Simulation summary

CuGePS in R3m was studied in r2SCAN + spin-orbit coupling (remark: The undoped crystal's own electrons and holes change the coefficient by 10 μV/K or more up to 10¹⁹ per cm³ at 300 K, up to 10²⁰ at 600 K and up to 10²⁰ at 900 K, and the second set's often at heavier doping and lower temperature too. Those values, of which some even have their sign reversed, hang on the gap, and on giving electrons and holes the same relaxation time. r2SCAN usually makes a gap too narrow. HSE06 gives these bands a gap of 0.63 eV), where its undoped conductivity over relaxation time (a, 300 K) equals 1.8 ×10¹⁸ per Ω m s, its undoped conductivity over relaxation time (a, 600 K) equals 7.2 ×10¹⁸ per Ω m s, its undoped conductivity over relaxation time (a, 900 K) equals 15 ×10¹⁸ per Ω m s, its undoped conductivity over relaxation time (c, 300 K) equals 0.90 ×10¹⁸ per Ω m s, its undoped conductivity over relaxation time (c, 600 K) equals 3.3 ×10¹⁸ per Ω m s and its undoped conductivity over relaxation time (c, 900 K) equals 6.4 ×10¹⁸ per Ω m s.